## Al at the coincidence interface of Ir(111) with Al-terminated α-Al2O3(0001), most stable interstitial site, one solute atom per 0.77 nm², matched at 3:1 surface cells, rotated by 30°, Al2O3 strained by -1.1% and -1.1%
r2SCAN results
remark: not checked against measurements; an idealized interface, with no sites tried inside the Al2O3; the cell's two interfaces act on each other across the thin layer
solute segregation energy, referenced to a substitutional site in bulk Ir (negative values favour segregation): -0.96 eV

## In at the coincidence interface of Ir(111) with Ti-terminated TiN(111), one solute atom per 1.02 nm², matched at 16:13 surface cells, rotated by 13.9°, TiN strained by 0.8% and 0.8%
r2SCAN results
remark: not checked against measurements; an idealized interface, with no sites tried inside the TiN
ΔE_seg for the most stable segregation site, bulk Ir substitutional reference (negative = attractive): -0.41 eV